Simulation summary

r2SCAN gives arsenic on a molybdenum site at a coherent twin boundary (CTB) on (112) in Mo [Im-3m, #229] a Bader charge of As (on the site nearest the fault plane) of -0.85 e, a distance from As to its nearest atom (on the site nearest the fault plane) of 2.736 Å, a Bader charge of As (far from the fault) of -0.84 e, a distance from As to its nearest atom (far from the fault) of 2.741 Å and a relaxation volume (far from the fault) of -1.4 Å³.
r2SCAN predicts that Si on As's site next to a vacancy of As in zinc-blende GaAs [F-43m] (charge 0, atom: As with 4 Ga at 2.40 to 2.48 Å, 4.1 Å from the defect) has a Bader charge of As (ground state) of -0.66 e and a change in the Bader charge of As (from the perfect crystal) of 0.01 e.
r2SCAN gives arsenic on a tungsten site at a coherent twin boundary (CTB) on (112) in W [Im-3m, #229] a Bader charge of As (on the site nearest the fault plane) of -0.73 e, a distance from As to its nearest atom (on the site nearest the fault plane) of 2.744 Å, a Bader charge of As (far from the fault) of -0.72 e, a distance from As to its nearest atom (far from the fault) of 2.76 Å and a relaxation volume (far from the fault) of -1.3 Å³.